DFT results

Within DFT (r2SCAN), TlMnF<sub>4</sub> [C2/c] is found to have a mass per unit volume of 6.11 g/cc, an E<sub>compound</sub> − E<sub>competing</sub> phases of -36 meV/atom and an E<sub>coh</sub> of 4.08 eV/atom. Within DFT (r2SCAN), CsF<sub>2</sub> [I4/mmm] is found to have a mass per unit volume of 4.11 g/cc, an E<sub>compound</sub> − E<sub>competing</sub> phases of 42 meV/atom and an E<sub>coh</sub> of 2.82 eV/atom. Ga<sub>5</sub>O<sub>6</sub> [P2/m] was studied in DFT (r2SCAN), where its mass per unit volume equals 5.82 g/cc, its E<sub>coh</sub> equals 4.62 eV/atom and its electronic DOS g(E<sub>F</sub>) equals 0.052 per eV per atom. Within r2SCAN+U, Mg2Cr(PO4)2 [P21/c] is found to have a mass per unit volume of 3.29 g/cc and an E<sub>compound</sub> − E<sub>competing</sub> phases of 29 meV/atom. Within r2SCAN+rVV10, carobbiite (KF) (without spin polarization) is found to have a mass per unit volume of 2.62 g/cc and an E<sub>coh</sub> of 3.87 eV/atom. In the lab, KF (Fm-3m) shows a cohesive energy of 174 kcal/mol (total bonding energy per mole of formula units). In the lab, KF (carobbiite, Fm-3m) shows a density of 2.48 g/cm³. Li<sub>2</sub>SrRu<sub>2</sub>O<sub>7</sub> [I4/mmm] was studied in DFT (r2SCAN), where its mass per unit volume equals 5.28 g/cc, its E<sub>compound</sub> − E<sub>competing</sub> phases equals 41 meV/atom and its E<sub>coh</sub> equals 4.90 eV/atom. MnW<sub>2</sub>O<sub>7</sub> [R-3] was studied in r2SCAN+U, where its mass per unit volume equals 4.42 g/cc and its E<sub>compound</sub> − E<sub>competing</sub> phases equals 111 meV/atom. GdPt<sub>2</sub>Ge<sub>2</sub> [C2/m] was studied in DFT (r2SCAN), where its mass per unit volume equals 12.34 g/cc, its E<sub>compound</sub> − E<sub>competing</sub> phases equals 14 meV/atom, its E<sub>coh</sub> equals 5.56 eV/atom and its electronic DOS g(E<sub>F</sub>) equals 0.46 per eV per atom. CuCrF6 [P-1] was studied in hybrid DFT (HSE06), where its mass per unit volume equals 3.71 g/cc. Within r2SCAN+D4, (PHF<sub>2</sub>)(PF<sub>3</sub>) [P1] is found to have a mass per unit volume of 2.14 g/cc and an E<sub>compound</sub> − E<sub>competing</sub> phases of 125 meV/atom. Within r2SCAN+rVV10, Cs<sub>2</sub>SnO<sub>3</sub> [Cmc2<sub>1</sub>] is found to have a mass per unit volume of 4.82 g/cc and an E<sub>coh</sub> of 3.99 eV/atom. NaF2(BF4) [C2/m] was studied in DFT (r2SCAN), where its mass per unit volume equals 2.30 g/cc and its E<sub>coh</sub> equals 3.94 eV/atom. Within r2SCAN+rVV10, CsInSn<sub>2</sub>Te<sub>6</sub> [P-31m] is found to have a mass per unit volume of 4.94 g/cc, an E<sub>compound</sub> − E<sub>competing</sub> phases of 90 meV/atom and an E<sub>coh</sub> of 2.93 eV/atom. PrAlSi [I4<sub>1</sub>md] was studied in DFT (PBE), where its mass per unit volume equals 4.91 g/cc, its E<sub>compound</sub> − E<sub>competing</sub> phases equals -80 meV/atom and its electronic DOS g(E<sub>F</sub>) equals 0.07 per eV per atom. Within r2SCAN+rVV10, KB3O5 [P212121] is found to have a mass per unit volume of 2.49 g/cc and an E<sub>coh</sub> of 6.37 eV/atom. Within DFT (r2SCAN), SrUTi2O6 [Pmn21] is found to have a mass per unit volume of 7.18 g/cc, an E<sub>compound</sub> − E<sub>competing</sub> phases of 34 meV/atom, an E<sub>coh</sub> of 6.72 eV/atom and an electronic DOS g(E<sub>F</sub>) of 0.25 per eV per atom. Within DFT (PBE), Sm<sub>3</sub>InN [Pm-3m] is found to have a mass per unit volume of 7.92 g/cc, an E<sub>compound</sub> − E<sub>competing</sub> phases of -113 meV/atom and an electronic DOS g(E<sub>F</sub>) of 0.37 per eV per atom. TaMo2B4 [Immm] was studied in DFT (r2SCAN), where its mass per unit volume equals 10.08 g/cc, its E<sub>coh</sub> equals 6.89 eV/atom and its electronic DOS g(E<sub>F</sub>) equals 0.34 per eV per atom. Fe<sub>9</sub>Si<sub>5</sub>O<sub>20</sub> [C2] was studied in r2SCAN+U, where its mass per unit volume equals 4.67 g/cc and its E<sub>compound</sub> − E<sub>competing</sub> phases equals 41 meV/atom. Within DFT (r2SCAN), LaB6 [Pm-3m] is found to have a mass per unit volume of 4.72 g/cc, an E<sub>compound</sub> − E<sub>competing</sub> phases of -183 meV/atom, an E<sub>coh</sub> of 6.50 eV/atom and an electronic DOS g(E<sub>F</sub>) of 0.11 per eV per atom. Experiment gives it a density of 4.72 g/cm³ (cubic, CsCl type) and a cohesive energy of 6.249 eV per atom (atomisation enthalpy at 298 K, laser-induced fluorescence). Cs<sub>4</sub>K<sub>12</sub>Ba [P-6m2] was studied in DFT (r2SCAN), where its mass per unit volume equals 1.25 g/cc and its E<sub>coh</sub> equals 0.81 eV/atom. Within r2SCAN+rVV10, Cs<sub>2</sub>PtBr<sub>6</sub> [P-3m1] is found to have a mass per unit volume of 5.24 g/cc and an E<sub>coh</sub> of 3.03 eV/atom. Sr3PbN [Pm-3m] was studied in DFT (r2SCAN), where its mass per unit volume equals 5.54 g/cc, its E<sub>coh</sub> equals 3.36 eV/atom and its electronic DOS g(E<sub>F</sub>) equals 0.84 per eV per atom. TlOCl [Pmmn] was studied in r2SCAN+rVV10, where its mass per unit volume equals 6.78 g/cc, its E<sub>compound</sub> − E<sub>competing</sub> phases equals -1 meV/atom and its E<sub>coh</sub> equals 3.06 eV/atom. Within r2SCAN+U, LiMn3O6 [P1] is found to have a mass per unit volume of 4.71 g/cc and an E<sub>compound</sub> − E<sub>competing</sub> phases of 20 meV/atom. EuBe<sub>2</sub>Ge<sub>2</sub> [I4/mmm] was studied in DFT (r2SCAN), where its mass per unit volume equals 6.40 g/cc, its E<sub>compound</sub> − E<sub>competing</sub> phases equals 16 meV/atom, its E<sub>coh</sub> equals 3.86 eV/atom and its electronic DOS g(E<sub>F</sub>) equals 0.23 per eV per atom. BaPrMn<sub>2</sub>O<sub>5</sub> [P4/mmm] was studied in DFT (r2SCAN), where its mass per unit volume equals 6.41 g/cc, its E<sub>compound</sub> − E<sub>competing</sub> phases equals -37 meV/atom and its electronic DOS g(E<sub>F</sub>) equals 0.08 per eV per atom. NaHgAs [P6<sub>3</sub>/mmc] was studied in DFT (r2SCAN), where its mass per unit volume equals 6.62 g/cc, its E<sub>compound</sub> − E<sub>competing</sub> phases equals 13 meV/atom, its E<sub>coh</sub> equals 1.80 eV/atom and its electronic DOS g(E<sub>F</sub>) equals 0.04 per eV per atom. L12 Pt<sub>3</sub>Ag [Pm-3m] was studied in DFT (r2SCAN), where its mass per unit volume equals 18.42 g/cc, its E<sub>compound</sub> − E<sub>competing</sub> phases equals 44 meV/atom, its E<sub>coh</sub> equals 4.97 eV/atom and its electronic DOS g(E<sub>F</sub>) equals 0.81 per eV per atom. GdAgF<sub>4</sub> [I4<sub>1</sub>/amd] was studied in DFT (r2SCAN), where its mass per unit volume equals 6.46 g/cc, its E<sub>compound</sub> − E<sub>competing</sub> phases equals 48 meV/atom and its E<sub>coh</sub> equals 5.02 eV/atom. Ac2CuNiO5 [Cmmm] was studied in DFT (r2SCAN), where its mass per unit volume equals 8.94 g/cc, its E<sub>compound</sub> − E<sub>competing</sub> phases equals 17 meV/atom and its E<sub>coh</sub> equals 5.77 eV/atom. Within DFT (r2SCAN), Ba<sub>2</sub>TaO<sub>3</sub>N [Cmc2<sub>1</sub>] (without spin polarization) is found to have a mass per unit volume of 7.53 g/cc and an E<sub>coh</sub> of 6.37 eV/atom.